Calculated properties

| formula | symmetry | case | functional | result |
|---|---|---|---|---|
| Sr3Pd2Sn3 | C2/m | (010) surface, 11.7 Å film | r2SCAN meta-GGA | N(E) within ~0.2 eV of EF 0.590 states/eV per atom |
| CuAl5 | - | thin (110)-oriented layer, ~9 Å slab cut parallel to {111} of the cubic parent structure, with Mg occupying the outermost Al sites | DFT (PBEsol) | N(E) within ~0.2 eV of EF 0.439 states/eV per atom |
| (100)-oriented HfAu5 surface | C2/m | t_film = 4.4 Å | HSE06 hybrid DFT | N(E) within ~0.2 eV of EF 0.366 states/eV per atom |
| (001)-oriented ZrTiAg surface | P4/nmm | t_film = 9.3 Å | DFT (PBEsol) | N(E) within ~0.2 eV of EF 1.247 states/eV per atom |
| (100)-oriented NbW8 surface | I4/mmm | t_film = 19.0 Å | HSE06 hybrid DFT | N(E) within ~0.2 eV of EF 0.476 states/eV per atom |
| (100)-oriented BaFeSi3 surface | I4mm | t_film = 10.6 Å | HSE06 hybrid DFT | N(E) within ~0.2 eV of EF 0.230 states/eV per atom; degree of spin polarisation around EF 11.21 %; maximum local spin moment 2.793 Bohr magnetons |
| BaSr2In3 | P4/mmm | (101) surface, 7.7 Å film | v2-sregTM | N(E) within ~0.2 eV of EF 0.629 states/eV per atom |
| Au3Ga2Al | - | thin (001)-oriented layer, ~10 Å thick ({001} of the parent tetragonal lattice), outermost Au replaced by Cu | HSE06 hybrid DFT | N(E) within ~0.2 eV of EF 0.169 states/eV per atom |
| (100)-oriented CaScSb surface | I4/mmm | t_film = 4.5 Å | DFT (PBEsol) | N(E) within ~0.2 eV of EF 2.042 states/eV per atom |
| V11Fe | Immm | (001) surface, 6.2 Å film | HISS | N(E) within ~0.2 eV of EF 0.800 states/eV per atom |
| PtV2S6 | C2/m | atomically thin sheet, 2-layer slab | r²SCAN+D3(BJ) | N(E) within ~0.2 eV of EF 0.178 states/eV per atom |
| GeTiTe3 | R-3 | - | MS-PBEl | N(E) within ~0.2 eV of EF 0.625 states/eV per atom; maximum local spin moment 0.521 Bohr magnetons |
| (010)-oriented CaMg5Sn6 surface | C2/m | t_film = 14.3 Å | HSE06 hybrid DFT | N(E) within ~0.2 eV of EF 0.368 states/eV per atom |
| (110)-oriented CuAu2Te4 surface | C2/m | t_film = 7.9 Å | r2SCAN meta-GGA | N(E) within ~0.2 eV of EF 0.368 states/eV per atom |
| Ag2CrBr6 | R-3 | - | r2SCAN meta-GGA | N(E) within ~0.2 eV of EF 0.742 states/eV per atom; degree of spin polarisation around EF 65.37 %; maximum local spin moment 3.043 Bohr magnetons |
| Y2ScAg | P4/mmm | - | EV93 | N(E) within ~0.2 eV of EF 1.536 states/eV per atom; mean Fermi speed 2.188 10⁵ m/s |